## hydroxylated m-HfO2(-111) with 2.3 terminal and 2.3 bridging OH groups per nm², band of the bend of OH bonded to two Hf (mixed with the bend of CH bonded to two C and Hf; one mode per cell) at the reacting site after the step O-H* + HfCp2Cl2 → O-Hf(C5H5)2Cl* + HCl, supercell cross-section 1.3 nm²
rev-vdW-DF2 results
remark: not checked against measurements; the product may have lower forms
surface-normal component of the infrared intensity per cell: 1.8 km/mol

## Ga7AlAs8 (F-43m), Mg on Ga's site, an ordered alloy, on the 24g site with 4 As neighbours at a mean 2.46 Å
r²SCAN with HSE06 band edges results
remark: this method missed its lab check
highest stable charge state: 0.00 e
lowest charge state that is stable: -1 e

## reaction WBr5(g) + 5/2 chd(g) → W(s) + 5/2 C6H6(g) + 5 HBr(g), chd: 1,3-cyclohexadiene
ωB97M-V with measured sublimation enthalpies results
remark: this method missed its lab check
ΔHr at 298 K: -0.80 eV

## ordered Mg0.75Cd0.25Te (P-43m), Cr(i) defect, alloy with an ordered atomic arrangement
HSE06 results
remark: a lower state may be missing; this method missed its lab check on levels
spectral width of the emission at room temperature (e⁻ capture, initial q = +2): 0.29 eV

## one Ar atom on a free-standing trigonal-prismatic (1H) MoSe2 monolayer with one upper-plane Se atom exchanged for O, at the transition state for permeation
r²SCAN+rVV10 results
remark: bonds of the sheet break open; new bonds form within the sheet
z coordinate above the sheet's mid-plane: -0.90 Å
lateral distance from the defect center: 1.30 Å
q_Bader(Ar): -0.06 e
d_min(guest Ar–sheet Mo): 2.44 Å
enlargement of the opening, measured as the mean in-plane movement of the guest's nearest neighbours away from it: 1.67 Å
maximum atomic displacement Δr_max within the membrane: 1.68 Å

## a single Ir adatom on Al(111) under 3% of biaxial compression
transition-state theory on RPBE results
remark: not checked against measurements; the prefactor is assumed, and may be tenfold off
hopping rate per path in the easiest direction at 25 °C: 7.2e+08 s⁻¹
hopping rate per path in the easiest direction at 100 °C: 5.5e+09 s⁻¹
hopping rate per path in the easiest direction at 250 °C: 6.2e+10 s⁻¹
hopping rate per path in the easiest direction at 400 °C: 2.5e+11 s⁻¹

## a single Bi adatom at an A step (with a square microfacet) of Co(0001)
RPBE results
remark: the same calculation in r2SCAN+rVV10 missed its lab check on metal adatoms
E_ads(step foot) relative to the gas-phase atom (negative = exothermic): -3.585 eV

## α-cristobalite SiO2(101) with a single-silanol density of 4.9 nm⁻², gain peak (mostly the O-H stretch of hydrogen-bonded OH bonded to Si) in the infrared difference spectrum (after less before, reacting groups only, field normal to the surface, 20 cm-1 line width) of the step O-H* + Hf(OEt)4 → O-Hf(OEt)3* + EtOH, supercell cross-section 1.6 nm²
r²SCAN+rVV10 results
remark: not checked against measurements; the product may have lower forms
ΔIIR gained per cell (equal-height single line): 250 km/mol

## AlN (P63mc) with Ge on 1.39% of the Al sites (6.7×10²⁰ cm⁻³), periodic array of neutral dopants, at the undoped r2SCAN lattice, no spin-orbit coupling
TASK on r²SCAN geometries results
remark: not checked against measurements
mean energy of the majority-spin Ge p level in the conduction band (above the valence band edge): 6.38 eV
bottom of the majority-spin Ge p level in the conduction band (above the valence band edge): 6.18 eV
top of the majority-spin Ge p level in the conduction band (above the valence band edge): 6.46 eV
filling of the majority-spin Ge p level in the conduction band: 0.0 %
share on Ge of the majority-spin Ge p level in the conduction band: 33 %

## hexagonal lanthanum oxide, Y(La)-Si(La) associate, 0 charge state, S = 1/2, symmetry close to Cs
PBEsol on HSE06 geometries results
remark: this charge is never the stable one
total lanthanum spin population: 0.46 electrons
total oxygen spin population: 0.42 electrons
total silicon spin population: 0.00 electrons
total yttrium spin population: 0.12 electrons

## Ru(10-10) with 1.1 Cl/nm² on the terrace, etch step *RuO2Cl + *Cl → RuO2Cl2(g) (the Ru is an adatom, and takes Cl from the terrace), 0.92 nm^2 surface supercell
r²SCAN+rVV10 results
remark: r2SCAN+rVV10's magnetism here may be an artefact
r(Ru-Cl) at the TS, bond formed: 3.30 Å
interatomic Ru-Cl distance in the activated complex (bond cleaved by the reaction): 3.57 Å
ν_imag of the transition state (lower bound): 67 cm^-1

## P diffusion along the coincidence interface of Ru(0001) with Si-terminated 3C-SiC(111), coincidence-site match of 4:3 surface cells, θ = 30°, SiC strain 1.4%, 1.4%
RPBE results
remark: the same calculation in r2SCAN missed its lab check; an idealized interface
segregation energy relative to the most stable site in bulk Ru (negative = favourable): -0.94 eV

## wurtzite GaN (P63mc), Fe on Ga's site next to P on N's site, charge +1, spin 2, about C3v symmetry, nucleus: P with 1 Fe at 2.22 Å and 3 Ga at 2.26 Å, part of the defect, 2.22 Å from the atom with the most spin
DD-PBE0 on HSE06 geometries results
remark: may be spin-contaminated; the isotropic part lacks core polarization
³¹P isotropic hyperfine interaction a_iso: 0.95 MHz
axial hyperfine parameter b of phosphorus-31 (with A∥ = a + 2b): -22.6 MHz

## In2O3 (amorphous), O atom (bonded to 4 In; 3.64 Å from the defect) at an O vacancy (charge +2; the missing O was bonded to 3 In; nearest metals In at 2.3 Å, In at 2.4 Å, In at 3.3 Å, In at 3.4 Å and In at 4.0 Å)
r2SCAN results
remark: such values missed their lab check; a learned potential made the glass; includes a lasting rearrangement of the glass
¹⁷O NMR quadrupolar coupling parameter C_Q: -2.02 MHz
electric field gradient asymmetry parameter: 0.79

## MoSi2 (I4/mmm), Cd migration by the vacancy mechanism, on Si's site, paired with a vacancy of Si
PBEsol on r²SCAN geometries results
remark: not checked against measurements; activation energies built on it missed their lab check
activation energy for migration within the (001) plane: 0.78 eV
upper bound on the migration barrier for three-dimensional diffusion: 1.62 eV
energy of the highest solute–vacancy exchange transition state above the lowest-energy solute–vacancy pair: 0.39 eV

## ScF3(100) at its fivefold site, ligand transfer F* + Sn(acac)2 → acac* + SnF(acac), which hands acac to a top Sc atom (originally bonded to 5 F), 1.62 nm² cell
HSE06-D3(BJ)//r²SCAN+rVV10 results
remark: r2SCAN+rVV10 missed its lab check on barriers; a higher saddle may lie on the way; a lower path may exist; the product has a lower form; the saddle covers only a later part of the step
overall barrier including desorption (largest rise from any state to a later one): 2.15 eV

## B4 zinc oxide, V(O)-Na(Zn) associate, total spin moment of 0 μB in the +1 charge state and 1 μB in the 0 charge state
DD-r²SCAN results
remark: one charge is never the lowest (negative U); from an extrapolated curve; such barriers missed their lab check, and real ones can be far lower
classical barrier for electron capture at charge state +1 (configuration-coordinate diagram): 0.08 eV
Marcus electron-capture barrier, q = +1: 0.10 eV
Eb (Marcus), hole capture, q = 0: 0.58 eV

## Hf(NH)F2* → Hf(NH)F* + F* on Hf/N-terminated HfN(100)
rev-vdW-DF2 results
Hf-F bond length in the transition state (breaking bond): 3.57 Å
absolute value of the transition-state imaginary frequency, frozen slab: 95 cm^-1
q_Bader(ads) at the TS: -1.33 e
zero-point energy contribution to the forward activation barrier: -0.02 eV

## amorphous indium gallium zinc oxide with an atomic ratio of In:Ga:Zn = 3:1:1, Ga atom (neighbours O at 1.84, 1.85 and 1.92 Å; nearest metal In at 2.98 Å; 1.63 Å from the defect) with the most spin in its sphere at an O vacancy with one H 2.9 Å away (charge 0; as H on metal; the missing O was bonded to 2 In, 1 Ga and 1 Zn; the metals nearest to the vacant site are Ga at 1.6 Å, In at 2.2 Å, In at 2.3 Å, Zn at 2.4 Å and Ga at 3.2 Å)
r2SCAN results
remark: a learned potential made the glass; the structure isn't a minimum in HSE06; it may ionize in a larger cell; this form is never the stable one in HSE06
s contribution to the local spin moment in the PAW sphere: 0.128 electrons
spin-up minus spin-down p occupancy of the atom's PAW sphere: 0.115 electrons
d-orbital spin population in the atom's PAW sphere: 0.001 electrons

## amorphous indium gallium zinc oxide with an atomic ratio of In:Ga:Zn = 1:4:1, O atom (bonded to 3 Ga and 1 Zn; 3.76 Å from the defect) at interstitial H (charge -1; as H on metal; nearest metals Zn at 1.8 Å, In at 1.9 Å, Ga at 2.9 Å, Zn at 2.9 Å and In at 3.1 Å)
r2SCAN results
remark: not checked against measurements; a learned potential made the glass; usually not the lowest form at this charge; without the cell's charged background, about 0.2 eV higher per unit of positive charge; with the core hole its sign may differ
initial-state O 1s core-level shift (CLS) from the mean O binding energy in the defect-free film: -0.06 eV
initial-state O 1s core-level binding energy shift relative to the same atom in the defect-free structure: 0.10 eV

## the reaction Ni(tmeda)Cl2(g) + SiH4(g) → Ni(s) + tmeda(g) + SiCl2(g) + 2 H2(g), tmeda: tetramethylethylenediamine
RPBE//rev-vdW-DF2 results
remark: this method missed its lab check, putting depositions too far uphill
ΔE_elec of reaction: 0.24 eV
Gibbs free energy change at 200 °C for gaseous reactants and products each at 1 bar: -1.43 eV
Gibbs free energy change at 300 °C for gaseous reactants and products each at 1 bar: -1.74 eV
Gibbs free energy change at 400 °C for gaseous reactants and products each at 1 bar: -2.04 eV

## gas-phase reaction of RhCl3 with CH3CH2I giving the oxidative-addition product Rh(C2H5)Cl3I
ωB97X-D3(BJ) results
r(C-I) for the reacting bond of reactant 2: 2.13 Å
MBO of the reacting C–I bond in reactant 2: 1.03
Hirshfeld charge q(C) at the reaction centre of the second reactant: -0.08 e

## Rh(acac)3 adsorbed on Rh(111) precovered with 3.2 C2H5 per nm², 1.57 nm² cell, acac: acetylacetonate
rev-vdW-DF2 results
remark: this method missed its lab check on clean surfaces
adsorption energy E_ads (negative = bound): -1.65 eV
change in adsorption energy relative to the clean surface (positive = weaker binding): 0.79 eV

## Nb4N3 (I4/mmm), solute Mg atoms, Δμi ≤ 0 and vacancy E_f ≥ 0 as the only bounds on the rich limits, no limits from other compounds
optB86b-vdW on r²SCAN geometries results
remark: not checked against measurements
activation energy for interstitial diffusion at equilibrium under Nb-rich conditions, referenced to the most stable site: 8.76 eV
activation energy for interstitial diffusion at equilibrium under N-rich conditions, referenced to the most stable site: 10.77 eV

## homogeneous gas reaction in which WO2Cl2 and SiF4 swap ligands to yield WO2ClF and SiClF3
ωB97M-V//ωB97X-D3(BJ) results
remark: not checked against measurements
H(products) − H(reactants) at 298 K: 49.3 kJ/mol
reaction free energy ΔG at 100 °C and 1 bar: 42.3 kJ/mol
reaction free energy ΔG at 200 °C and 1 bar: 40.3 kJ/mol
reaction free energy ΔG at 300 °C and 1 bar: 38.2 kJ/mol
reaction free energy ΔG at 400 °C and 1 bar: 36.2 kJ/mol

## Pt_Ti substitutional defect in amorphous Ru50Ti50, arithmetic mean over sites
r2SCAN results
remark: not checked against measurements; a learned potential made the glass; only 1 site gave a value; sites were chosen for an easy hop of the host's atom
impurity–vacancy binding energy with a neighboring V_Ti (positive values mean attraction): 0.16 eV
migration barrier into a neighboring Ti vacancy: 1.20 eV

## zinc-blende InAs (F-43m), Mn on In's site, charge -1, 5 unpaired electrons
HSE06 results
onsite force constant Φii of the manganese atom along any direction: 6.5 eV/Å²

## bare Ge(001)-2×1 surface, reaction InCl3(g) → InCl2* + Cl* (dissociative adsorption; the two halves go to neighbouring atoms of two dimers in one row) at whichever two nearby dimer atoms give the lowest path (bare Ge and bare Ge), periodic surface cell, 2.56 nm²
r²SCAN+rVV10 results
remark: a state with two lone dangling bonds may have a lower, spin-polarized form; other bonds change too
ZPE contribution to the overall reaction energy, from the separated reactants to the product: 0.02 eV

## reaction NiCp(NO)* → Ni(cyclo[CCHCHCHCH])(NO)* + H* on Ni/Si-terminated NiSi(111) precovered with 5.2 CH3 per nm², cell cross-section 1.16 nm^2
r²SCAN+rVV10//rev-vdW-DF2 results
remark: the same calculation in rev-vdW-DF2 missed its lab check on clean surfaces' barriers; the barrier may be too high, as the path starts above the reactants' lowest state; the layer rearranges into a higher form than its reference, and a lower one may exist
TS energy vs. gas-phase reactant: 0.67 eV
ΔETS relative to the clean surface (gas-phase reference for both): 2.26 eV

## elementary step SiH3N(CH3)2* ⟶ N(CH3)2* + SiH3* on NbSi2(10-12) (Si termination) precovered with 7.8 CH3/nm², cell cross-section 1.53 nm^2
optB88-vdW//rev-vdW-DF2 results
remark: the same calculation in rev-vdW-DF2 missed its lab check on clean surfaces' barriers; the surface itself rearranges; the saddle has no imaginary mode on a rigid slab; the layer rearranges into a higher form than its reference, and a lower one may exist; may include a further rebuilding of the surface
reaction barrier measured from the adsorbed reactant: 1.63 eV

## ferroelectric orthorhombic zirconia, Fe(i) defect
HSE06 results
remark: a lower state may be missing; less sure for a partly filled d or f shell; the host's gap may be too narrow; this method missed its lab check
(+4/+3) transition level above the valence band: 1.05 eV
(+4/+3) transition level below the conduction band: 4.48 eV
(+3/+2) triple donor level above the valence band: 2.07 eV
(+3/+2) triple donor level below the conduction band: 3.46 eV
(+2/+1) double donor level above the valence band: 3.05 eV
(+2/+1) double donor level below the conduction band: 2.48 eV

## amorphous In-Zn oxide (In:Zn = 2:1), O atom (neighbours Zn at 2.05 Å (which has 5 O), In at 2.07 Å (5 O), In at 2.20 Å (5 O), In at 2.38 Å (6 O); 3.78 Å from the defect) at an O vacancy (charge 0; the missing O was bonded to 3 In and 1 Zn; nearest metals Zn at 1.8 Å, In at 1.8 Å, In at 2.5 Å, In at 2.7 Å and Zn at 3.8 Å)
HSE06 ΔSCF on r²SCAN geometries results
remark: not checked against measurements; a learned potential made the glass
O 1s core-level binding energy shift relative to the O average in the defect-free film: 0.16 eV